Computed values

HSE predicts that H at a substitutional site (HSi) in diamond cubic Si (Fd-3m, no. 227) (remark: a charge may not be stable; this method missed its lab check) has a lowest stable net charge of -2 e.
DD-RSH-CAM gives a substitutional Ca impurity at the Ga site (CaGa) in zinc-blende GaAs (remark: a lower state may be missing; this method missed its lab check) a lowest stable net charge of -1 e.
r²SCAN+rVV10 with HSE06 band edges predicts that C on Mo's site in 2H-MoS2 (P63/mmc) (remark: a charge may not be stable) has a lowest stable net charge of -2 e.
DD-RSH-CAM predicts that a Cl interstitial defect (Cl_i) in rutile MgF2 (remark: a lower state may be missing; a further charge may be stable; this method missed its lab check) has a lowest stable net charge of -1 e.
r²SCAN with HSE06 band edges predicts that a substitutional Sc impurity at the Si site (ScSi) in β-Si3N4 (remark: a further charge may be stable; a charge may not be stable; the carriers may be the host's own; this method missed its lab check) has a lowest stable net charge of -2 e.
DD-RSH-CAM gives a Mg interstitial defect (Mg_i) in wurtzite BeO (remark: the carriers may be the host's own; a lower state may be missing; the guest may have taken a host atom's site; a further charge may be stable; this method missed its lab check) a lowest stable net charge of 0.00 e.
r²SCAN with HSE06 band edges gives a substitutional Na impurity at the Al site (NaAl) in YAG (Y3Al5O12) (Ia-3d, no. 230) (at the 16a Wyckoff position with 6 O nearest neighbours, average distance 1.92 Å) (remark: a lower state may be missing; a further charge may be stable) a lowest stable net charge of -2 e.
HSE gives a substitutional Rh impurity at the Ga site (RhGa) in rhombohedral ZnInGaO4 (R3m, no. 160) a lowest stable net charge of -1 e.